Calculated properties

| crystal | symmetry | system | method | remark | result |
|---|---|---|---|---|---|
| otherwise H-covered 4H-SiC(0001) with bilayer steps | - | reaction Al(CH3)3(g) → Al(CH3)2* + CH3* (dissociative adsorption; Al(CH3)2 goes to the C atom and CH3 to the Si atom) at an atom of a step's edge and the lower terrace's nearest (bare C and bare Si), 2.62 nm² cell | HSE06-D3(BJ)//r²SCAN+rVV10 | not checked against measurements | E_ads of the unreacted molecule (negative = bound) -0.57 eV; E_rxn (product vs. separated reactants) -4.16 eV |
| Ru(0001)-(2×2)-O (0.25 ML, hcp sites) | - | butanethiol adsorbed, in-plane cell area 1.01 nm² | r²SCAN+rVV10 | - | Δμz of the cell on adsorption, with z along the outward normal and positive meaning positive end outward 0.56 e Å; change in work function upon adsorption -1.00 eV; ZPE correction to E_ads 0.04 eV; entropy change on adsorption (harmonic approximation, 250 °C, 1 bar) -190 J/(mol K) |
| the reaction Ni(iPr-amd)2(g) + Si2H6(g) → NiSi2(s) + 2 CH3CH(CH3)NCCH2(g) + 2 CH3CN(g) + C2H2(g) + 7 H2(g) | - | iPr-amd: N,N'-diisopropylacetamidinate | optB88-vdW//rev-vdW-DF2 | this method missed its lab check, putting depositions too far uphill | electronic energy change of the reaction, ΔE 7.27 eV; Gibbs reaction energy at 200 °C, all gases at 1 bar each -0.98 eV; Gibbs reaction energy at 300 °C, all gases at 1 bar each -2.41 eV; Gibbs reaction energy at 400 °C, all gases at 1 bar each -3.84 eV |
| gas-phase dissociative electron attachment e⁻ + MoCp2(OH) → MoCp(OH) + Cp⁻ | - | - | r²SCAN-D4//ωB97X-D3(BJ) | not checked against measurements | 0 K thermochemical threshold energy 1.40 eV |
| amorphous Si3N4 with surface densities of 4.3 NH2 and 4.3 NH per nm² | - | Mo(CO)6 adsorbed on a full inhibitor layer of benzenethiol (bound by PhSH + NH2* → C6H5S* + NH3; 3.4 per nm²), in-plane cell area 1.16 nm² | transition-state theory on ωB97M-V//r²SCAN+rVV10 | not checked against measurements; one patch of a glass that a learned potential made; the slab has a lower form; with estimated vibrations | Arrhenius parameter Ea of molecular desorption at 250 °C 0.43 eV; 150 °C rate constant for desorption as the intact molecule, as log10(k/s⁻¹) 11.3; 250 °C rate constant for desorption as the intact molecule, as log10(k/s⁻¹) 12.3; 350 °C rate constant for desorption as the intact molecule, as log10(k/s⁻¹) 12.9 |
| MnP-type nickel monosilicide | Pnma | Sn incorporated on the Si sublattice | RPBE | not checked against measurements | minimum principal component of the elastic dipole tensor (positive = expansive) 9.3 eV; intermediate eigenvalue of the elastic dipole tensor (positive for lattice expansion) 10.2 eV; largest principal value of the elastic dipole tensor (positive for lattice expansion) 11.5 eV |
| the reaction SiH2I2* → SiH2I* + I* on Si-terminated PtSi(011) (axes b < a < c) | - | - | harmonic transition-state theory on RPBE//rev-vdW-DF2 | the reactant is unbound in this method, so this means little | log10 k_fwd (s⁻¹) at 200 °C 11.4; log10 k_fwd (s⁻¹) at 300 °C 11.6; log10 k_fwd (s⁻¹) at 400 °C 11.8 |
| cyclic adsorbate cyclo[CCCH2CHCCCHCH2] on an Ir(211) slab | - | - | rev-vdW-DF2 | this method missed its lab check | reaction energy of formation from gaseous CH4 and gaseous H2 7.24 eV |
| aqueous conversion of [Ce(C2O4)(H2O)6]⁺ (dodecahedral, doublet, ligand bound by 2 carboxyl O) to [Ce(C2O4)(H2O)5]⁺ (capped trigonal prismatic, doublet, ligand bound by 2 carboxyl O) | - | balanced by liquid water; ligand, in any protonation state: oxalate | PBE0-D3(BJ)/SMD//B3LYP-D4 with no outer waters | not checked against measurements | standard free energy change ΔG° at 25 °C -0.2 kJ/mol |
| wurtzite-structure GaN containing 4.17 at.% lithium and 4.17 at.% niobium relative to total cations | - | zero stress, single Ga44Li2Nb2N48 SQS, monodomain state | r²SCAN+rVV10 | not checked against measurements | stress-form piezoelectric constant (e33) 0.87 C m⁻²; stress-form piezoelectric constant (e31) -0.41 C m⁻²; stress-form piezoelectric constant (e15) -0.28 C m⁻²; thin-film piezoelectric stress constant e31,f (clamped) -0.65 C m⁻² |
| surface reaction between MoCl5* and SiH3* giving MoCl4* and SiH3Cl* on molybdenum (321) | - | - | r²SCAN+rVV10//rev-vdW-DF2 | this method puts whole depositions too far uphill | energy of reaction with all species adsorbed separately 0.72 eV |
| single Co atom adsorbed on a two-monolayer pseudomorphic Co film on Cu(100) | - | - | transition-state theory on PBEsol | not checked against measurements; the added element's arrangement is assumed; the prefactor is assumed, and may be tenfold off | per-path rate constant for adatom exchange with a surface atom at 25 °C 0.099 s⁻¹; per-path rate constant for adatom exchange with a surface atom at 100 °C 53 s⁻¹; per-path rate constant for adatom exchange with a surface atom at 250 °C 68000 s⁻¹; per-path rate constant for adatom exchange with a surface atom at 400 °C 3.6e+06 s⁻¹ |
| α-cristobalite SiO2(101) with 4.9 Si-H per nm² | - | etch step (*O)3SiH + HF(g) + NH3(g) → (*O)2SiHF + *OH + NH3(g) (HF breaking the Si-O back bond, with NH3 as the proton's relay), 1.63 nm² cell | r²SCAN+rVV10 | not checked against measurements; a better way to the gas may need less | desorption energy of the gas-phase product 0.63 eV |
| hydroxylated m-HfO2(001) (7.6 μ-OH per nm²) | - | band of the rock of CH3 bonded to Si (mixed with the antisymmetric Si-C stretch of CH3 bonded to Si; the 3rd highest in wavenumber of 3 such; 2 modes per cell) at the reacting site after the step O-H* + SiMe3(NMe2) → O-SiMe3* + HNMe2, 1.1 nm² per periodic cell | r²SCAN+rVV10 | the product may have lower forms | relative weight of the specified vibration in the band 76 % |
| SiO2 on Si0.75Ge0.25(001) strained to Si | - | Si dangling bond (backed by two Si and one Ge, a model of the Pb1 centre) near the interface, 1.0 Å into the Si0.75Ge0.25 from interface 1, total charge 0, reaction: Si• + HF → Si-F + H | LC-ωPBE + transition-state theory with a kT/h prefactor | one path at one site in one model; a route with other bond changes is lower; an end point may not be fully relaxed; more than one step, with one saddle converged; not checked against measurements | common logarithm of the zero-point-corrected back-reaction rate in s⁻¹ at 125 °C -8.2; common logarithm of the zero-point-corrected back-reaction rate in s⁻¹ at 400 °C 0.6 |
| interstitial H in amorphous InGaZnO4 (cooled at 3 K/ps) | - | charge 0, with H bonded to Zn at 1.77 Å, Ga at 2.09 Å, and 2.22 Å from the nearest O | r2SCAN meta-GGA | a learned potential made the glass | q_Bader(H) -0.15 e |